First-principles data

SrPt2GeAl in I-4m2 was studied in MACE-MPA-0 (machine-learned potential), where its elastic constant C44 equals 37.81 GPa, its Poisson's ratio (Hill average) equals 0.354, its longitudinal speed of sound in a polycrystal equals 3.612 km/s, its transverse speed of sound in a polycrystal equals 1.717 km/s and its elastic Debye temperature equals 210.7 K.

Within WC, AuNiO₂ in R3̄m is found to have a lowest optical phonon at the zone centre (negative if imaginary) of 108.0 cm⁻¹.

Within SevenNet-l3i5 (machine-learned potential), Ag2NbAsO6 in P-1 (remark: without LO-TO splitting) is found to have a top optical phonon of 861 cm-1.

Within MACE-MPA-0+D3(BJ) (machine-learned potential), La₃O₆Y in Cm is found to have an energy of mixing from Y2O3 and La2O3 in the C2/m structure of 16.12 meV/atom.